The (100) surface of BaPdInSn$_2$ (I4mm) (7.3 Å thick) was studied in LDA, where its calculated electronic band gap equals 0.00 eV.
The (100) surface of Hf$_2$PdSi$_2$ (Immm) (7.6 Å thick) was studied in HSE06, where its work function Φ equals 3.90 eV.
Si substituting for Ge (Si$_{Ge}$) (site 1 of 3) in La$_2$Cu$_4$Ge$_3$As (P4mm) (1 out of 9) was studied in LDA, where its density of electronic states g(E) within roughly 0.4 eV on either side of the Fermi level equals 0.247 states/eV per atom.
The (010) surface of ordered Ga$_{0.2}$Al$_{0.8}$P$_{0.8}$As$_{0.2}$ (Cm) (7.8 Å thick) was studied in r²SCAN+D4, where its E$_{vac}$ − E$_{VBM}$ equals 5.87 eV.
The (0001) surface of Bi$_3$Se$_3$O (P6$_3$/m) (9.0 Å thick) was studied in PBEsol, where its surface energy σ equals 0.23 J/m2.
Within HSE06, DyNiIn2 (Cmcm) is found to have a net magnetization of 1.31 Bohr magnetons per atom.
ordered MoS$_{0.5}$Se$_{0.5}$Te (Cm) was studied in rVV10, where its reciprocal of the direction-averaged inverse hole effective mass equals 1.263 mₑ, its G$_{Hill}$ equals 21.94 GPa, its polycrystalline Young's modulus (Hill) equals 56.78 GPa and its Poisson's ratio (Voigt–Reuss–Hill average) equals 0.294.
The (110) surface of TaRuCoZn (F-43m) (12.7 Å film) was studied in PBEsol, where its surface energy σ equals 2.67 J/m2.
Within PBEsol, Sc substituting for Y (Sc$_{Y}$) in Y$_3$Fe$_4$Si$_4$ (I$\bar{4}$2m) (1 out of 9) is found to have a density of electronic states g(E) within roughly 0.4 eV on either side of the Fermi level of 0.855 states/eV per atom.
Within BEEF-vdW, Au substituting for Zn (Au$_{Zn}$) in Ba$_2$ZnO$_3$ (C2/c) (1 out of 4) is found to have a net spin magnetisation per cell of 1 Bohr magnetons and a largest single-site spin moment (m$_{max}$) of 0.287 Bohr magnetons.
Within LDA, the (11$\bar{2}$0) surface of ordered In$_{0.6}$Ga$_{0.4}$As$_{0.8}$Sb$_{0.2}$ (R3m) (6.4 Å thick) is found to have a calculated electronic band gap of 0.45 eV.
La$_2$Sb (P4/nmm) was studied in rev-vdW-DF2, where its density of electronic states g(E) within roughly 0.2 eV on either side of the Fermi level equals 1.211 states/eV per atom.
MnIr$_8$ (I4/mmm) was studied in PBEsol, where its cell length a equals 8.068 Å and its lattice parameter c equals 3.801 Å.
Within PBEsol, Tl substituting for Al (13-fold site) in Mn2FeAl3 (P4/mmm) (1 in 12) is found to have a ΔE$_{sub}$ of 2.79 eV.
Within r²SCAN+D3(BJ), a sheet of SbS2 (C2/m) (1 layer) is found to have an E$_{vac}$ − E$_{CBM}$ of 3.85 eV.
Within HSE06, Pb$_2$UCoO$_6$ (Fm$\bar{3}$m) (remark: doubtful: it includes the strain energy of another functional's geometry) is found to have an E$_f$ of -1.82 eV atom⁻¹.